First-principles data

## freestanding (010)-oriented HfO₂ thin film 6 cation layers thick, cut from the ferroelectric orthorhombic Pca2_1 phase, polar axis c, 2×1 cell, bare, doped with 2 N for O and 1 O vacancy per 53 Å² cell, dopants in the outermost cation layer at the face with the higher vacuum level before doping
LDA on r2SCAN+rVV10 geometries results
remark: not checked against measurements
solution energy (taking up NH3 and giving off H2O): 2.622 eV per N
change on doping in the vacuum-level step (face with the higher vacuum level before doping minus face with the lower vacuum level before doping): -0.31 eV